Simulation summary

amorphous InGaZnO4 (a-InGaZnO4), O atom (bonded to 2 In, 1 Ga and 1 Zn at 1.90 to 2.24 Å), defect-free, quenched sample 5 by LAK on r²SCAN geometries (remark: such values missed their lab check; a learned potential made the glass; the sign means little, as η is near 1) => quadrupole coupling C_Q of ¹⁷O -1.69 MHz